First-principles data

Sr₂Pd₃AuGe₄ (C222) by vdW-DF-cx (remark: doubtful: it includes the strain energy of another functional's geometry) => E_form -0.7 eV/atom